formula, space group, system, method, remark, result
O vacancy near the interface of a-Al₂O₃ on ML WSe₂, -, "4.8 Å deep in the a-Al₂O₃ layer measured from interface 1, bonded to 3 Al", HSE06+D3(BJ), one site in one model; includes a wider rearrangement of the stack; a lower structure may be missing; this method missed its lab check, "+2/0 transition energy above the valence-band top of single-layer WSe₂ 1.15 eV; E_CBM(monolayer WSe₂) − ε(+2/0) 0.60 eV; +2/0 CTL referenced to the VBM of amorphous Al₂O₃ 3.48 eV; E_C − E_t (+2/0, a-Al₂O₃) 1.96 eV"
calcium fluoride, "Fm3̄m, cubic", "point defect La_{Ca}, N↑ − N↓ equivalent to 0 μB at q = +1 and 1 μB at q = 0", hybrid DFT (HSE06), such values missed their lab check, "structural relaxation energy of the q = +1 state from the atomic positions of the q = 0 state 1.67 eV; dimensionless Huang–Rhys coupling constant S for the defect relaxing in charge state +1 from its charge 0 geometry 41; accepting-mode phonon energy ħΩ for charge state +1, along the +1/0 configuration coordinate 35 meV; accepting-mode phonon energy ħΩ for charge state 0, along the +1/0 configuration coordinate 35 meV; luminescence band width at 0 K for capture of a hole by the defect with charge 0 0.63 eV"
the reaction AlH(CH3)Cl* → AlH(CH3)* + Cl* on η2-CuAl(001), -, -, non-spin-polarized r2SCAN+rVV10//rev-vdW-DF2 in VASP, the same calculation in rev-vdW-DF2 missed its lab check; these minima needn't be the lowest, forward barrier height from the neighboring reactant-side minimum to the saddle point 0.425 eV; activation energy for the back reaction from the local minimum just after the saddle point 0.362 eV
LaAlO₃ glass, -, "one H2 molecule, at one cell's bottleneck, in a ring of 1 Al, 3 La and 4 O atoms, centred 1.83 Å from the nearest atom of the undisturbed glass, closest contact H to O 1.89 Å", r2SCAN+rVV10, "a learned potential made the glass; for the intact gas, which may also react with the glass; a lower path may be missing", "hop distance over the barrier 4.3 Å; max net atomic shift over the hop (glass atoms only) 0.1 Å; ΔE‡ for that one hop from the shallower to the deeper site (coarser settings) 0.99 eV; diffusion barrier of that individual hop from its more stable site, with coarser settings 1.34 eV"
"N₂O on (2×1) Si₀.₅Ge₀.₅(100) with the dimer dangling bonds saturated by chlorine, one Cl per dimer atom", -, "intact molecule, surface coverage 0.82 nm^-2", RPBE-D3//r2SCAN+rVV10, "not checked against measurements; one random arrangement of the alloy; at best metastable, as a reacted form is lower in r2SCAN+rVV10", adsorbate binding energy E_b (more negative = stronger binding) -0.04 eV
diamond cubic silicon, "Fd3̄m, cubic", "Te_{Si}–Ga_{Si} complex, charge 0, spin 1/2, about C3v symmetry, nucleus: Te with 3 Si at 2.61 to 2.62 Å and 1 Ga at 2.72 Å, part of the defect, 2.61 Å from the atom with the most spin", DD-PBE0 on HSE06 geometries, the cell is far too small for this state; sensitive to the k-mesh; the isotropic part lacks core polarization, ¹²⁵Te isotropic hyperfine parameter a -2134 MHz; anisotropic ¹²⁵Te hyperfine constant b (A∥ = a + 2b) -23.7 MHz
adsorbate-free W(110), -, "C atom (in C5H7CuO2; bonded to O and 2 C, and to W of the surface) of the adsorbed product of the step Cu(acac)2 → Cu(acac)* + acac*, coverage = 0.88/nm2", r2SCAN on r2SCAN+rVV10 geometries, the product may have lower forms, "ground-state Bader charge of C 0.20 e; QTAIM charge of C in the presence of the core hole, including the hole's charge -0.56 e; increase in the adsorbate's Bader electron population with the core hole (an overestimate of the charge transfer) 0.84"
Ga₂O₃ glass, -, "reaction Ga-O + HCl → Ga-Cl + H-O of one molecule with one Ga-O bond, minimum encountered when sampling such bonds", r2SCAN on r2SCAN+rVV10 geometries, the same calculation in r2SCAN+rVV10 missed its lab check on reaction energies; a learned potential made the glass; the search is unsure in glasses with a metal; the attacked bond doesn't fully break, E(product) − E(empty glass) − E(free molecule) -1.30 eV
Ge dangling bond with two Ge and one O back bonds near the Ge(001)/GeO₂ interface, -, "0.9 Å into the Ge from interface 1, total charge 0, reaction: Ge• + HF → Ge-F + H", hybrid DFT (HSE06), one path at one site in one model; the path dips below its end; not checked against measurements, "final-state energy on the reaction path, measured from the unreacted neutral dangling bond and isolated HF 1.55 eV"
"GaN in the flat-layer P6_3/mmc-type hexagonal structure (planarity imposed), with Ca on 8.33% and Ti on 8.33% of cation sites", -, "on a wurtzite-phase (0001) template at +2% epitaxial strain, single quasirandom Ga₄₀Ca₄Ti₄N₄₈ supercell", DFT-LDA, not checked against measurements, total energy relative to the wurtzite-structure film 345.5 meV per formula unit
amorphous gallium-zinc oxide (1:5 Ga:Zn), -, "Zn atom (bonded to 4 O; 3.65 Å from the defect) at interstitial H (charge +1; as a hydroxyl; nearest metals Zn at 2.4 Å, Zn at 2.4 Å, Zn at 2.5 Å, Zn at 2.6 Å and Zn at 2.8 Å)", DFT (r2SCAN), "not checked against measurements; a learned potential made the glass; includes a lasting rearrangement of the glass; without the cell's charged background, about 0.2 eV higher per unit of positive charge; with the core hole its sign may differ", initial-state zinc 1s core-electron binding energy minus its mean value in the film without defects 0.00 eV; defect-induced initial-state shift in the Zn 1s binding energy of the same atom 0.01 eV
"Ta_3 on TiN(111):NH, with NH in all sites of the next N layer", -, "best structure found, including reacted configurations", r2SCAN+rVV10, "it reacts with the surface, and a lower structure may well be missing; an idealized termination", "Σq_Bader over the cluster atoms 6.27 e; m_s of the cluster (Hirshfeld, net) 0.0 μB; cluster–support adhesion energy, E_adh (gas-phase cluster fixed in the adsorbed geometry as reference, positive for binding) 20.59 eV"
In₂O₃ in the amorphous phase, -, "In atom (bonded to 5 O at 2.09 to 2.23 Å) (the lower in coupling of 2 such), quenched sample no. 7, free of defects", r2SCAN with semicore states, "such values missed their lab check, which had only other elements; a learned potential made the glass", C_Q(¹¹⁵In) -185 MHz
RuTi, "Pm3̄m, cubic", "Nb diffusing by the vacancy mechanism, occupying the Ru lattice site, associated with a missing Ru atom", optB86b-vdW on r2SCAN geometries, the same calculation in r2SCAN missed its lab check; a structure wasn't relaxed in its final electronic state; an upper bound, E_a for diffusion at constant c_v 4.09 eV
reaction Mo((CH3)3CN)2(N(CH3)2)2* → Mo((CH3)3CN)2(CH3NCH2)(N(CH3)2)* + H* on Si-terminated Mo5Si3(110), -, -, harmonic transition-state theory on r2SCAN+rVV10//rev-vdW-DF2, the same calculation in rev-vdW-DF2 missed its lab check on barriers, "lg(k_fwd/s⁻¹) at 200 °C 0.8; lg(k_fwd/s⁻¹) at 300 °C 2.6; lg(k_fwd/s⁻¹) at 400 °C 3.8; log10 of the site-normalized backward rate constant in s⁻¹ at unit coverages, 300 °C 2.9; log10 of the probability of reaction per surface impingement from the gas at 300 °C 0.0"
dissociation of adsorbed N2H4 into 2 adsorbed NH2 on Ru(0001) at a Cl precoverage of 5.9 nm⁻², -, lateral cell area: 1.02 nm², RPBE//rev-vdW-DF2, any barrier to entering the layer is left out, transition-state energy referenced to the vapor-phase reactant -0.35 eV